VSbSe4 [C2/m] / r²SCAN+rVV10 / formation energy per atom: -0.5 eV atom⁻¹
InPtMgCa [Cmc2₁] / r²SCAN / formation energy per atom: -0.8 eV atom⁻¹
KAlSe₂O₈ [P3̄] / r²SCAN / formation energy per atom: -1.5 eV atom⁻¹
Rh2PdSn4 [C2/m] / r²SCAN / formation energy per atom: -0.4 eV atom⁻¹
CrCo₃Li₃O₈ [C2/m] / r²SCAN+U / formation energy per atom: -1.7 eV atom⁻¹
SeAtBr [P1] / r²SCAN+rVV10 / formation energy per atom: 0.0 eV atom⁻¹
Pt₆RhZr [P4/mmm] / r²SCAN / formation energy per atom: -0.5 eV atom⁻¹
W₂CrLiO₈ [C2/c] / r²SCAN+U / formation energy per atom: -2.3 eV atom⁻¹